- amorphous In-Ga oxide (In:Ga = 3:1), O atom (of a hydroxyl; neighbours Ga at 2.04 Å (which has 5 O), In at 2.17 Å (5 O), In at 2.49 Å (5 O); H at 1.002 Å; 1.0 Å from the defect) at an O vacancy holding two H (charge +2; as one H on metal and a hydroxyl; the missing O was bonded to 3 In and 1 Ga; nearest metals Ga at 2.0 Å, In at 2.1 Å, In at 2.2 Å, In at 2.4 Å and In at 3.6 Å): HSE06 ΔSCF on r²SCAN geometries (remark: a learned potential made the glass; without the cell's charged background, about 0.2 eV higher per unit of positive charge) ΔE_B(O 1s) with respect to the pristine-film O average 1.30 eV
- SiO2 in P4_2/mnm, rutile structure, uniaxial tensile stress along [100]: r2SCAN (remark: past the first instability in r2SCAN; on a coarse k-mesh that may miss the band edges) energy gap E_g at the strain of maximum r2SCAN stress 5.40 eV
- HfF3/HfSi(210) (Si termination, lattice parameters b < c < a): optB88-vdW//rev-vdW-DF2 (remark: the same calculation in rev-vdW-DF2 missed its lab check) adsorption energy ΔE_ads (exothermic negative) -3.27 eV, formation energy referenced to solid Hf and gas-phase HF and H2 -6.74 eV
- amorphous indium gallium zinc oxide with an atomic ratio of In:Ga:Zn = 10:1:1, Zn atom (neighbours O at 1.92, 2.04 and 2.07 Å; H at 1.65 Å; nearest metal Zn at 3.22 Å; 1.65 Å from the defect) at an O vacancy holding one H (charge -1; as H on metal; the missing O was bonded to 3 In and 1 Zn; nearest metals In at 2.1 Å, In at 2.1 Å, Zn at 2.2 Å, In at 2.6 Å and Zn at 3.7 Å): r²SCAN ΔSCF (remark: not checked against measurements; a learned potential made the glass; it may ionize in a larger cell; metals trap two of the electrons, and in HSE06 such forms are almost never as stable as charge +1; without the cell's charged background, about 0.2 eV higher per unit of positive charge) ΔE_B(Zn 2p) with respect to the pristine-film Zn average 0.11 eV
- amorphous InGaZnO4 with a low mass density of 5.53 g cm⁻³, In atom (with a share of the trapped electrons; neighbours O at 2.08, 2.26, 2.28, 2.37 and 2.38 Å; nearest metal Ga at 2.72 Å; 1.91 Å from the defect) at an O vacancy (charge 0; the missing O was bonded to 2 In and 2 Ga; nearest metals Ga at 1.8 Å, In at 1.9 Å, Ga at 2.4 Å, In at 2.6 Å and Ga at 3.4 Å): r2SCAN (remark: such values missed their lab check, which had only other elements; a learned potential made the glass; the sign means little, as η is near 1) C_Q(¹¹⁵In) 182 MHz, electric field gradient asymmetry parameter 0.82
- amorphous indium gallium zinc oxide with an atomic ratio of In:Ga:Zn = 1:4:1, O atom (bonded to 2 Ga and 1 Zn; to 1 In, 2 Ga and 1 Zn without the defect; 2.62 Å from the defect) at interstitial H (charge -1; as a hydroxyl; nearest metals Ga at 2.5 Å, Zn at 2.7 Å, In at 2.7 Å, Ga at 3.0 Å and In at 3.0 Å): r2SCAN (remark: not checked against measurements; a learned potential made the glass; it may ionize in a larger cell; metals trap two of the electrons, and in HSE06 such forms are almost never as stable as charge +1; includes a lasting rearrangement of the glass; without the cell's charged background, about 0.2 eV higher per unit of positive charge; with the core hole its sign may differ) O 1s binding energy shift without final-state effects, relative to the O average in the defect-free film 0.09 eV, initial-state ΔBE(O 1s) vs. the same atom without the defect -0.21 eV
- Rh(acac)(CO) + PH3 → RhH(acac)(PH2)(CO) (gas-phase oxidative addition), acac: acetylacetonate: ωB97M-V//ωB97X-D3(BJ) (remark: this method missed its lab check on transition metals' reaction enthalpies; the bond is only partly broken in the product) molar reaction enthalpy Δ_rH at T = 298 K -119.8 kJ mol⁻¹, ΔG_rxn (100 °C, 1 bar) -63.2 kJ mol⁻¹, ΔG_rxn (200 °C, 1 bar) -47.8 kJ mol⁻¹, ΔG_rxn (300 °C, 1 bar) -32.5 kJ mol⁻¹, ΔG_rxn (400 °C, 1 bar) -17.4 kJ mol⁻¹
- clean GaN(10-10) slab, F atom (bonded to 2 Ga of the surface) of reacted NF3 (split into N2 (with N from the slab, on Ga) and 3 × F (on Ga)), coverage 1.01 × 10¹⁴ cm⁻²: HSE06 ΔSCF on r²SCAN+rVV10 geometries (remark: its lab check passed, but had no case like this; other products may be lower) F 1s core-level binding energy (CLBE, from the surface's pre-adsorption vacuum level, aligned to one measured peak) 690.40 eV
- polar orthorhombic (Pca21) HfO2 with Y on 6.25% of the cation sites and W on 3.12% of the cation sites, stress-free, one quasi-random Hf29Y2WO64 cell: LDA (remark: not checked against measurements) ε_∞ (mean) 5.21
- amorphous oxide of In and Ga in the atomic ratio 2:1, O atom (bonded to 3 In and 1 Ga; 2.89 Å from the defect) at an O vacancy holding one H (charge -1; as H on metal; the missing O was bonded to 4 In; nearest metals In at 2.1 Å, In at 2.2 Å, In at 2.3 Å, In at 2.4 Å and Ga at 2.7 Å): LAK on r²SCAN geometries (remark: such values missed their lab check; a learned potential made the glass; it may ionize in a larger cell; metals trap two of the electrons, and in HSE06 such forms are almost never as stable as charge +1) electric quadrupole coupling constant C_Q of the O-17 nucleus -2.46 MHz
- the transition state of the gas-phase ligand exchange Rh(EtCp)(chd) + AlH3 → RhH(chd) + AlH2(EtCp), singlet path, step 1 of 2; chd: 1,3-cyclohexadiene: ωB97X-D3(BJ) Al–C distance (bond formed in the reaction) 2.24 angstrom, Al-C Mayer bond order (bond formed by the reaction) 0.46
- gaseous MnH(CO), name: carbonylhydridomanganese: G0W0@ωB97X-D3(BJ)//ωB97X-D3(BJ) (remark: not checked against measurements) E_B of occupied level 13 (numbered from the HOMO, degenerate levels grouped) 34.5 eV
- Ce-doped polar orthorhombic ZrO2 (Pca2₁) with Ce on 6.25% of cation sites, uniform switching through the tetragonal structure, (001) film, ε_biax = +2%, one quasirandom Zr30Ce2O64 cell: r²SCAN+rVV10 (remark: not checked against measurements; the tetragonal structure is no minimum here, so the path may pass by others) ΔE_sw (switching barrier) 33.5 meV per formula unit, relative energy of the reversed state (initial state = 0, dopants not redistributed) 2.7 meV per formula unit, P_s = ΔP/2 along the c axis 43.0 μC cm⁻²
- aminated monoclinic HfO2(001) slab with 3.8 NH2 and 3.8 OH per nm², both in bridge sites, N atom (in F2N; bonded to 2 F, and to N of the surface) of reacted NF3 (split into F2N (on N) and F (on Hf)), coverage 0.95 × 10¹⁴ cm⁻²: r²SCAN ΔSCF on r²SCAN+rVV10 geometries (remark: its lab check passed, but had no case like this; the surface is metastable, as it has a lower form; other products may be lower; less sure, as electrons probably drifted into a level that the hole pulls down) N 1s core-level binding energy (CLBE, from the surface's pre-adsorption vacuum level, aligned to one measured peak) 409.94 eV
- In-Gd co-doped h-BN-like AlN (16.7% In, 16.7% Gd of cation sites), constrained to be planar, zero external stress, random alloy modelled by one Al32In8Gd8N48 SQS: r²SCAN+rVV10 (remark: not checked against measurements) unit-cell dimension a 3.477 angstrom, lattice parameter c 4.554 angstrom
- hydroxylated anatase TiO2(001), with 4.7 terminal OH per nm², Si atom (in ClH2Si; bonded to 2 H and Cl, and to O of the surface) of the adsorbed product of the step O-H* + SiH2Cl2 → O-SiH2Cl* + HCl, coverage 0.78 per nm²: HSE06 ΔSCF on r²SCAN+rVV10 geometries (remark: its lab check passed, but had no case like this; the real surface's full reconstruction is left out; the product may have lower forms) Si 2p3/2 core-level binding energy (CLBE, from the surface's pre-adsorption vacuum level, aligned to one measured peak) 107.40 eV
- amorphous Si3N4 surface terminated with 4.3 NH2 and 4.3 NH groups per nm², band of the Si-N stretch of NH2 bonded to Si (mixed with the motion of the slab's own bonds; 4 modes per cell) at the reacting site before the step N-H* + HfCl4 → N-HfCl3* + HCl, supercell cross-section 1.2 nm²: r²SCAN+rVV10 (remark: one small patch, and a learned potential made the glass) d_avg of the bonds involved in the stretching mode 1.731 angstrom, Cartesian IFC between the bonded atoms in the bond direction 19.8 eV/Å², relative contribution of the named vibration to the band 65 %
- Si2N2O in Cmc21, Al on Si's site next to P on Si's site, charge 0, atom: P with 1 O at 1.52 Å and 3 N at 1.65 Å, part of the defect: r2SCAN net Bader charge on P in the ground state 3.56 e
- Au(111) (clean), band of the umbrella of CH3 bonded to Si (3 modes per cell) at the reacting site after the step SiMe3(NMe2) → SiMe3* + NMe2*, supercell cross-section 1.2 nm²: r²SCAN+rVV10 (remark: such values missed their lab check in r2SCAN+rVV10; the real surface's full reconstruction is left out; the product may have lower forms) intensity-weighted mean harmonic frequency 1252 cm-1, ω_harm (D in place of H) 982 cm-1
- aqueous [Y(C10H12N2O8)(H2O)2]⁻, dodecahedral, singlet, ligand bound by 2 amine N and 4 carboxyl O; ligand, in any protonation state: ethylenediaminetetraacetate: ωB97M-V/SMD//B3LYP-D4 with no outer waters intrinsic atomic orbital (IAO) charge of the Y atom 1.31 e, intrinsic atomic orbital charge on the ethylenediaminetetraacetate ligand -2.64 e, IAO charge per coordinated H2O (avg.) 0.16 e, most positive IAO partial charge among the hydrogen atoms 0.429 e
- Rh(111) (clean), band of the Rh-C stretch of C bonded to Ni, O and Rh (mixed with the skeletal bend at Ni bonded to three C and three Rh; one mode per cell) at the reacting site after the step Ni(CO)4 → Ni(CO)3* + CO*, supercell cross-section 1.0 nm²: r²SCAN+rVV10 (remark: the product may have lower forms) d_avg of the bonds involved in the stretching mode 1.933 angstrom, Cartesian IFC between the bonded atoms in the bond direction 7.3 eV/Å², relative contribution of the named vibration to the band 45 %
- polar Pca2₁ phase of HfO2 with 6.25 cat.% Y and compensating vacancies on 1.56% of O sites, ε_xx = ε_yy = -1% referred to the polar phase's (111) plane, this phase's own lowest-energy orientation, one SQS realization, Hf30Y2O63: HSE06 on r²SCAN+rVV10 geometries (remark: not checked against measurements) calculated energy gap (counting any defect levels) 4.91 eV
- SiHCl2 adsorbed on Ni/Si-terminated NiSi(111) precovered with 1.3 iPr-amd per nm², 1.54 nm² cell, iPr-amd: N,N'-diisopropylacetamidinate: RPBE//rev-vdW-DF2 (remark: the same calculation in rev-vdW-DF2 missed its lab check on clean surfaces) formation energy w.r.t. HCl(g) + SiH4(g) + H2(g) -1.24 eV
- an O vacancy near the interface of SiO2 on the polar faces of 4H-SiC (model 3), 2.7 Å into the amorphous SiO2 from interface 1, the Si face, (0001), of 4H-SiC against SiO2, at a site bonded to 2 Si: HSE06 (remark: one site in one model) total spin magnetization in charge state +2 0.00 μB, minimum silicon–silicon separation across the vacancy in the +2 charge state 4.46 angstrom